Simulation summary

crystal; space group; theory; result
tetragonal Cu8Zn16GaAl7S32; I-42m; B3LYP; calculated band gap 3.05 eV
monoclinic LaMoO4; P21/c; DD-r2SCANH with spin-orbit coupling; DD-r²SCANH Eg(min. direct) − Eg(fundamental) 0.06 eV
monoclinic Pb3Fe10SnO20; C2/m; r2SCAN+U; compression modulus 89 GPa
rhombohedral Pt9Ag17Si; R3m; DFT-r2SCAN; "shear modulus 43 GPa; E 117 GPa"